Calculations on a single Fe adatom on bare rutile TiO2(110) (unreacted with the surface) with rev-vdW-DF2 (remark: the same calculation in r2SCAN+rVV10 missed its lab check; depends on the slab's thickness) yield an energy required to remove the adatom from the surface to vacuum as a free atom of 2.89 eV.